Simulation summary

ruthenium cobalt gallium germanide RuCoGaGe (F-43m), (1 1 0) facet, d_slab = 8.3 Å; SevenNet-0 (machine-learned potential); surface energy 1.0 J/m2
ordered Mg₀.₅Zn₀.₅Se (I-42d), (1 1 0) facet, d_slab = 4.1 Å; HSE06; surface energy 0.3 J/m2
Nb₂W₂Mo intermetallic (Fmm2), (0 1 0) facet, d_slab = 9.0 Å; PET-OMAD-S (machine-learned potential); surface energy 2.8 J/m2
Y₂RhGa₃ intermetallic (P6₃/mmc), (10-10) facet, d_slab = 4.7 Å; vdW-DF-C09 (remark: doubtful: it includes the strain energy of another functional's geometry); surface energy 1.5 J/m2
Fe₂CoNi₄ intermetallic (R3m), (11-20) facet, d_slab = 3.7 Å; r2SCAN; surface energy 2.4 J/m2
Mg₆Pd₂Cu intermetallic (P-3m1), (11-20) facet, d_slab = 6.9 Å; HSE12s (remark: doubtful: it includes the strain energy of another functional's geometry); surface energy 0.9 J/m2
NbW8 (I4/mmm), (100) surface, 14.3 Å film; r2SCAN; surface energy 4.4 J/m2
Ti₃Nb₂Al₂ intermetallic (R-3m), (10-11) facet, d_slab = 7.6 Å; HSE06 (remark: doubtful: it includes the strain energy of another functional's geometry); surface energy 2.4 J/m2
calcium yttrium copper germanide CaYCu₂Ge₂ (P-3m1), (11-20) facet, d_slab = 4.2 Å; WC (remark: doubtful: it includes the strain energy of another functional's geometry); surface energy 1.4 J/m2
Ni2B (Fm-3m), (311) surface, 8.7 Å film; OFR2 (remark: doubtful: it includes the strain energy of another functional's geometry); surface energy 2.7 J/m2
RhPdNiAl (F-43m), (110) surface, 4.2 Å film; HSE12s (remark: doubtful: it includes the strain energy of another functional's geometry); surface energy 1.2 J/m2
CaLa₂Zn intermetallic (P4mm), (1 1 0) facet, d_slab = 12.9 Å; PET-MAD-S 1.6 (machine-learned potential); surface energy 0.7 J/m2
lanthanum iron silicide LaFe₂Si (R3m), (11-20) facet, d_slab = 3.9 Å; r2SCAN (remark: doubtful: it includes the strain energy of another functional's geometry); surface energy 1.5 J/m2
SrAs2O6 (P63/mcm), (10-11) surface, 5.9 Å film; r²SCAN+D3(BJ); surface energy 1.0 J/m2
CaCo4As2 (P42/mnm), (001) surface, 9.0 Å film; PBEsol; surface energy 2.0 J/m2
scandium gold germanide Sc₄Au₃Ge (R-3m), (10-10) facet, d_slab = 5.5 Å; PET-MAD-S 1.6 (machine-learned potential); surface energy 1.3 J/m2
Mg₂YNi intermetallic (Cmcm), (0 1 0) facet, d_slab = 9.9 Å; SevenNet-l3i5 (machine-learned potential); surface energy 0.6 J/m2
FeCo₄Ni₂ intermetallic (R3m), (11-20) facet, d_slab = 4.9 Å; PBEsol; surface energy 2.8 J/m2
dilithium metasilicate (Cmc2₁), (1 1 0) facet, d_slab = 9.3 Å; r2SCAN; surface energy 1.1 J/m2
BaCu2Se2 (P-3m1), (11-20) surface, 10.4 Å film; PBEsol+D3 (remark: doubtful: it includes the strain energy of another functional's geometry); surface energy 0.5 J/m2
ZrZn₃ intermetallic (P6₃/mmc), (0001) facet, d_slab = 4.3 Å; LDA (remark: doubtful: it includes the strain energy of another functional's geometry); surface energy 1.7 J/m2
LiMgBN₂ (I-4m2), (1 0 0) facet, d_slab = 11.3 Å; LDA (remark: doubtful: it includes the strain energy of another functional's geometry); surface energy 0.8 J/m2
InTeS₂ (R-3m), (11-20) facet, d_slab = 3.8 Å; r²SCAN+D3(BJ)-ATM; surface energy 0.3 J/m2
titanium ruthenium germanide Ti₄Ru₅Ge (P4/mmm), (1 0 1) facet, d_slab = 9.0 Å; PBEsol; surface energy 3.0 J/m2